First-principles data

TaCoB in P-62m by r2SCAN -> D_calc 12.76 g cm⁻³, energy relative to competing phases -24 meV/atom, cohesive energy 6.91 eV/atom, D(EF) 0.36 per eV per atom
CaGa2Se4 in Cccm by r2SCAN -> formation energy from the elements -1.17 eV/atom